First-principles data

Q: What does transition-state theory on optB88-vdW//r2SCAN+rVV10 (no better than guessing on published processes) give for the initial uptake of HfCl4 after the inhibitor butylphosphonic acid (100 Pa; a layer with a one-molecule gap in each cell wherever it stays) on bare TiN(100) against amorphous SiO2 terminated by 4.1 OH per nm² (precursor gas at 10 Pa) (remark: r2SCAN+rVV10 missed its lab check on sticking probabilities; first steps on ideal surfaces, not a film's selectivity; one patch of a glass that a learned potential made; the slab has a lower form; this approach missed its lab check on selectivity; uptake on SiO2 may be too high; uptake on TiN(100) is rough)?
A: The log10 of the uptake rate ratio, TiN(100) versus SiO2, 150 °C is -19.5, the log10 of the uptake rate ratio, TiN(100) versus SiO2, 250 °C is -16.8 and the log10 of the uptake rate ratio, TiN(100) versus SiO2, 350 °C is -14.8.